With r²SCAN, we obtain for HoIn2 (Cmmm) a rigidity modulus of 40 GPa and an E of 99 GPa.